Calculated properties

With r2SCAN, we obtain for Zn interstitial near the amorphous HfO2/amorphous In3GaZn2O8 interface (3.9 Å into the amorphous HfO2 from interface 2, bonded to 5 O at charge +2) (remark: one site in one model; shallow levels aren't counted) a lowest-formation-energy charge state across the whole amorphous In3GaZn2O8 band gap of 2 e.